Computed values

compound & symmetry & case & functional & remark & surface energy [J/m2] & expt. \\
\hline
CuO(101) surface & P4₂/mmc & 5.0 Å thick & vdW-DF2 & doubtful: it includes the strain energy of another functional's geometry & 0.64 & - \\
zinc-blende CdTe & F-43m & (110) surface, 9.3 Å film & PET-OMAD-S (machine-learned potential) & - & 0.25 & - \\
GeSc₂Se₂Te₂(100) surface & Imm2 & 8.4 Å thick & LDA & doubtful: it includes the strain energy of another functional's geometry & 0.40 & - \\
galena (PbS) & - & (001) face, 12.0 Å thick & PBE & - & 0.14 & - \\
Ni₃Pd(110) surface & Pmmm & 4.1 Å thick & PBEsol & - & 2.00 & - \\
ordered Hf₀.₅Ti₀.₅O₂(010) surface & P2₁2₁2 & 7.6 Å thick & r2SCAN & - & 1.53 & - \\
C54-TiSi₂(010) surface & - & 10.2 Å thick & PBEsol & - & 2.20 & - \\
SrCaGe & Pnma & (001) surface, 13.8 Å film & SevenNet-l3i5 (machine-learned potential) & - & 0.38 & - \\
pyrite-type PdSe₂(001) surface & - & 12.5 Å thick & MACE-MPA-0 (machine-learned potential) & - & 0.19 & - \\
ordered TiSi₀.₅Ge₀.₅(010) surface & C2/m & 5.5 Å thick & LDA & doubtful: it includes the strain energy of another functional's geometry & 2.09 & - \\
ScKO₂(112̄0) surface & R3̄m & 9.6 Å thick & PBE & doubtful: it includes the strain energy of another functional's geometry & 0.87 & - \\
LaCu2Si2 & I4/mmm & (100) surface, 8.3 Å film & r2SCAN & - & 1.55 & - \\
CuAuSb₂(101̄0) surface & P3̄m1 & 11.1 Å thick & PBE & doubtful: it includes the strain energy of another functional's geometry & 0.30 & - \\
NbWMo & Fmm2 & (010) surface, 9.0 Å film & PBEsol & - & 3.03 & - \\
TiHf₂C₃(101̄0) surface & P3̄m1 & 11.1 Å thick & PBEsol & - & 4.15 & - \\
metacinnabar (HgS) & - & (110) face, 4.2 Å thick & PET-OMAD-S+D3(BJ) (machine-learned potential) & - & 0.39 & - \\
MgScGe2 & Amm2 & (010) surface, 6.1 Å film & PET-OMat-S (machine-learned potential) & - & 1.02 & - \\
InTaS₂(112̄0) surface & P6̄m2 & 6.7 Å thick & PBE & - & 1.01 & - \\
MoGeSi(110) surface & I4mm & 7.0 Å thick & PBE & - & 1.87 & - \\
NiPdGeSi(010) surface & Pmc2₁ & 17.8 Å thick & PBE & doubtful: it includes the strain energy of another functional's geometry & 1.52 & - \\
ZnO(110) surface & F4̄3m & 8.1 Å thick & PBEsol & - & 1.06 & - \\
face-centered cubic Mg(311) surface & - & 6.8 Å thick & PBEsol+D3(BJ) & doubtful: it includes the strain energy of another functional's geometry & 1.04 & Mg (P63/mmc): mean surface energy 0.79 J/m² \\
Ga2NAs & R3m & (11-20) surface, 7.3 Å film & PBE & - & 0.16 & - \\
InN & F-43m & (110) surface, 5.3 Å film & PBE & - & 1.31 & - \\